First-principles data

F6HgNa3 (R3, #146) was studied in DFT-PBEsol, where its formation energy equals -2.1 eV/atom.
CuF6Ge (P-1, #2) was studied in hybrid DFT (HSE06) (remark: doubtful: it includes the strain energy of another functional's geometry), where its formation energy equals -2.3 eV/atom.
Within rVV10, S2Se4Sn2Te (C2, #5) is found to have a formation energy of -0.2 eV/atom.
In2Rh3Ti (P4/mmm, #123) was studied in DFT-PBEsol, where its formation energy equals -0.6 eV/atom.
HfW5Ga2 (P-4m2) was studied in DFT (LDA), where its formation energy equals 0.0 eV/atom.
Co2LaMn (R-3m, #166) was studied in hybrid DFT (HSE06) (remark: doubtful: it relaxed to a cell whose proportions differ from the given one's by over 8%), where its formation energy equals 0.0 eV/atom.
Ga2Ni2Sn (P-3m1, #164) was studied in hybrid DFT (HSE06), where its formation energy equals -0.3 eV/atom.
Sc5SbP4 (Immm) was studied in PET-OMAD-S (machine-learned potential), where its formation energy equals -1.4 eV/atom.
Within DFT-PBEsol, YAgAs (P63/mmc) is found to have a formation energy of -0.7 eV/atom.
V10CuAg (C2/m) was studied in DFT-PBEsol, where its formation energy equals 0.1 eV/atom.
AgCu4Pt4Ti (Pmmm, #47) was studied in MS-PBEl (remark: doubtful: it includes the strain energy of another functional's geometry), where its formation energy equals -0.4 eV/atom.
Within DFT-PBEsol, AuCa2CuN (P4/mmm, #123) is found to have a formation energy of -0.6 eV/atom.
Within vdW-DF, PtRhTaZn (I-4m2, #119) is found to have a formation energy of -0.6 eV/atom.
ScZrZn2 (Amm2) was studied in DFT (LDA), where its formation energy equals -0.3 eV/atom.
Within rev-vdW-DF2, NbRu4TaTi2 (P4/mmm, #123) is found to have a formation energy of -0.5 eV/atom.
Cd2Mg3Te6Zn (P-4m2, #115) was studied in SCAN+rVV10 (remark: doubtful: it includes the strain energy of another functional's geometry), where its formation energy equals -0.7 eV/atom.
Ba2Lu2O5 (Ima2, #46) was studied in SCAN+rVV10 (remark: doubtful: it includes the strain energy of another functional's geometry), where its formation energy equals -3.5 eV/atom.
PtS4Se2Sn2 (P3m1, #156) was studied in rVV10, where its formation energy equals -0.4 eV/atom.
Within DFT-PBEsol, Cd2Se3Te3Zn4 (P3m1, #156) is found to have a formation energy of -0.5 eV/atom.
Within DFT-PBEsol, C2N2Nb3V (P3m1, #156) is found to have a formation energy of -0.7 eV/atom.
Cu4Sc3Si4Y (C2/m, #12) was studied in DFT-PBEsol, where its formation energy equals -0.7 eV/atom.
Within SevenNet-0 (machine-learned potential), Ba4Cu (Pm-3m, #221) is found to have a formation energy of 0.0 eV/atom.
Within PET-OMAD-S (machine-learned potential), Nb2TaTi (F-43m, #216) is found to have a formation energy of 0.0 eV/atom.
Within hybrid DFT (HSE06), PtSi2Zr2 (Immm, #71) (remark: doubtful: it includes the strain energy of another functional's geometry) is found to have a formation energy of -1.2 eV/atom.